First-principles data

We ran r²SCAN on an O atom (bonded to 2 Ga and 1 Zn at 1.83 to 1.98 Å) in amorphous Ga-Zn oxide (Ga:Zn = 1:1) (defect-free, quenched sample 4) (remark: such values missed their lab check; a learned potential made the glass) and found that its quadrupole coupling C_Q of ¹⁷O is 4.34 MHz and its field-gradient asymmetry η is 0.37.

We ran r²SCAN on an O atom (bonded to 1 In and 2 Ga at 1.83 to 2.10 Å) in a-In-Ga-O (cation ratio In:Ga = 1:2) (melt-quench model no. 8, without defects) (remark: such values missed their lab check; a learned potential made the glass) and found that its quadrupole coupling C_Q of ¹⁷O is 5.37 MHz and its field-gradient asymmetry η is 0.33.

We ran HSE06 on r2SCAN geometries on an O atom (bonded to 2 In and 1 Ga at 1.83 to 2.15 Å) in a-In-Ga-O (cation ratio In:Ga = 3:1) (melt-quench model no. 8, without defects) (remark: such values missed their lab check; a learned potential made the glass) and found that its quadrupole coupling C_Q of ¹⁷O is 6.23 MHz.

When an O atom (bonded to 1 Ga and 2 Zn; 3.06 Å from the defect) at an O vacancy holding one H (charge +1; as H on metal; the missing O was bonded to 2 Ga and 1 Zn; nearest metals Zn at 1.9 Å, Ga at 2.0 Å, Ga at 2.5 Å, Ga at 3.1 Å and Ga at 3.2 Å) in amorphous Ga-Zn oxide (Ga:Zn = 2:1) is calculated with HSE06 on r2SCAN geometries (remark: such values missed their lab check; a learned potential made the glass), the quadrupole coupling C_Q of ¹⁷O is 5.68 MHz.

We ran HSE06 on r2SCAN geometries on an O atom (bonded to 2 Ga and 2 Zn; 3.01 Å from the defect) at an O vacancy holding two H (charge +2; as one H on metal and a hydroxyl; the missing O was bonded to 4 Zn; nearest metals Zn at 1.8 Å, Zn at 1.9 Å, Zn at 2.1 Å, Zn at 2.4 Å and Zn at 3.4 Å) in amorphous Ga-Zn oxide (Ga:Zn = 1:2) (remark: such values missed their lab check; a learned potential made the glass) and found that its quadrupole coupling C_Q of ¹⁷O is -3.85 MHz.

When an O atom (bonded to 3 Ga; 2.74 Å from the defect) at an O vacancy (charge +2; the missing O was bonded to 3 Ga; nearest metals Ga at 1.6 Å, Ga at 2.5 Å, Ga at 2.7 Å, Ga at 3.2 Å and Ga at 3.3 Å) in Ga2O3 (amorphous) is calculated with r²SCAN (remark: such values missed their lab check; a learned potential made the glass), the quadrupole coupling C_Q of ¹⁷O is 2.55 MHz and the field-gradient asymmetry η is 0.83.

When an O atom (bonded to 1 In, 1 Ga and 1 Zn; 3.93 Å from the defect) at interstitial H (charge -1; as H on metal; nearest metals Zn at 1.7 Å, In at 1.9 Å, Zn at 2.6 Å, In at 3.2 Å and In at 3.3 Å) in amorphous In-Ga-Zn oxide (In:Ga:Zn = 5:1:3) is calculated with HSE06 on r2SCAN geometries (remark: such values missed their lab check; a learned potential made the glass; usually not the lowest form at this charge; includes a lasting rearrangement of the glass), the quadrupole coupling C_Q of ¹⁷O is 4.63 MHz.

When an O atom (bonded to 4 In; 2.58 Å from the defect) at interstitial H (charge +1; as a hydroxyl; nearest metals In at 2.5 Å, In at 2.6 Å, In at 2.6 Å, In at 2.8 Å and In at 3.1 Å) in non-crystalline In–Ga–Zn oxide with [In]:[Ga]:[Zn] = 10:1:1 is calculated with HSE06 on r2SCAN geometries (remark: such values missed their lab check; a learned potential made the glass; includes a lasting rearrangement of the glass), the quadrupole coupling C_Q of ¹⁷O is -2.42 MHz.